Simulation summary

Task: estimate the r²SCAN+rVV10 result for the (010) facet of Co2CuF8Sr [Cmmm] (7.2 Å film).
Answer: valence band maximum below the vacuum level 5.69 eV

Task: estimate the r2SCAN meta-GGA result for NbNiSi [Pnma].
Answer: incompressibility 221 GPa

Task: estimate the SG4 result for the (11-20) surface of Be6NiZn [R-3m] (3.7 Å film).
Answer: work function Φ 4.89 eV

Task: estimate the DFT-LDA result for a 2D sheet of ordered CuS0.5Te0.5 [P4mm] (1 layer).
Answer: calculated band-gap energy 0.00 eV

Q: What does DFT-LDA give for the Mg_V defect in NbO5V [Pnma] (1 in 4)?
A: The total spin moment per cell is 3.001 μB and the maximum site-projected spin moment is 0.765 μB.

Task: estimate the DFT (PBEsol) result for a neutral Ti vacancy (site 2 of 3) in ZrTi5C6 [P-3m1] (48-atom cell, from the pure elements) (remark: doubtful: the cell's symmetry or starting geometry may have kept it from a lower structure).
Answer: formation energy E_f 9.50 eV

Q: What does DFT (PBEsol) give for the (100) facet of CaMnOS [Cmc21] (3.7 Å film) (remark: not the ground state; doubtful: the cells may differ in a second way, such as a distortion that only some of them made, so their differences needn't come from the stated change)?
A: The valence band maximum below the vacuum level is 3.57 eV.

Task: estimate the DFT (PBEsol) result for Sr2MgIn2 [P4/mbm].
Answer: E_f -0.32 eV/atom

Task: estimate the HISS+SOC result for the (100) surface of CsNaHgTe2 [I-4m2] (4.8 Å film).
Answer: calculated band-gap energy 1.96 eV

Q: What does DFT (PBEsol) give for Cs2F6KNi [Fm-3m]?
A: The DOS within ~0.4 eV of E_F is 0.288 states/eV per atom, the spin polarisation in the vicinity of the Fermi level is 93.44 % and the maximum site-projected spin moment is 0.790 μB.

Q: What does DFT (PBEsol) give for the (110) facet of B2CoFe2Pt [Fmm2] (7.4 Å film)?
A: The DOS within ~0.2 eV of E_F is 0.735 states/eV per atom, the spin polarisation in the vicinity of the Fermi level is -42.38 % and the maximum site-projected spin moment is 2.701 μB.

Task: estimate the HSE06 hybrid DFT result for the (110) facet of Sc4Zr5 [I4/mmm] (6.7 Å film) (remark: doubtful: it includes the strain energy of another functional's geometry).
Answer: surface formation energy 1.22 J/m^2

Q: What does HSE06 hybrid DFT give for the (010) facet of AgAl3 [Pmmn] (8.0 Å film) (remark: doubtful)?
A: The DOS within ~0.2 eV of E_F is 0.305 states/eV per atom.

Q: What does r2SCAN meta-GGA give for the (110) facet of Mo3Nb2Ta [P4/mmm] (6.8 Å film)?
A: The work function Φ is 4.65 eV.

Task: estimate the DFT (PBEsol) result for HfNiP [P63/mmc].
Answer: calculated band-gap energy 0.00 eV

Task: estimate the r2SCAN meta-GGA result for a (110) surface slab of CoIr2 (about 9 Å thick ({100} on the underlying cubic axes), with Ni for the outermost Co).
Answer: DOS within ~0.2 eV of E_F 1.135 states/eV per atom, spin polarisation in the vicinity of the Fermi level 1.62 % and maximum site-projected spin moment 1.823 μB

Task: estimate the vdW-DF3-opt1 result for NNbTa [P21/m].
Answer: DOS within ~0.2 eV of E_F 0.398 states/eV per atom

Task: estimate the r²SCAN+D3(BJ) result for As substituting for S in SbSI [C2/m] (1 in 12).
Answer: substitution energy 1.71 eV

Task: estimate the DFT-LDA result for the neutral V_La defect (next to 2 Al, 6 Ga and 4 La) in AlGa3La3 [P-1] (28-atom cell, from the pure elements) (remark: doubtful: it includes the strain energy of another functional's geometry).
Answer: formation energy E_f 2.79 eV

Q: What does PET-OMAD-S (machine-learned potential) give for ordered Hg0.4Zn0.6Te [R3m] (remark: without LO-TO splitting)?
A: The highest optical phonon frequency at Γ is 191 cm^-1.

Q: What does rev-vdW-DF2 give for the (001) surface of LiO2 [Pa-3] (7.2 Å film)?
A: The DOS within ~0.2 eV of E_F is 0.979 states/eV per atom.

Task: estimate the rev-vdW-DF2 result for the Se_S defect (site 7 of 7) in ordered WS1.75Te0.25 [Pm] (1 in 28) (remark: doubtful: it includes the strain energy of another functional's geometry).
Answer: substitution energy 0.77 eV

Q: What does r²SCAN+SOC give for the neutral Zr_Pd defect (site 2 of 3) in Pd5Zr3 [P4/mmm] (32-atom cell)?
A: The DOS within ~0.4 eV of E_F is 0.656 states/eV per atom.

Q: What does PET-OMAD-S (machine-learned potential) give for As6BGa3In2 [Pm]?
A: The cell volume per atom is 22.7 Å³/atom.